When a slab model of the (11$\bar{2}$0) surface of CaMgSi (calcium magnesium silicide) (thickness: approx. 9 Å, indexing: ordered cell) is calculated with DFT-PBEsol, the lattice constant a is 3.777 Å, the lattice constant b is 7.922 Å, the mean distance to the nearest neighbour is 2.786 Å and the height between the outermost atoms is 7.780 Å.